Calculated properties

## Q³ α-cristobalite SiO$_2$(101) surface (4.9 SiOH nm⁻²), band of the bend of CH bonded to two C and Hf (mixed with the C-C stretch of CH bonded to two C and Hf; the highest in wavenumber of 6 such; 4 modes per cell) at the reacting site after the step O-H* + HfCp2Me2 → O-Hf(C5H5)2Me* + CH4, A$_{cell}$ = 1.6 nm²
r2SCAN+rVV10 results
remark: not checked against measurements; the product may have lower forms
IR intensity per cell with the field normal to the surface: 3.2 km/mol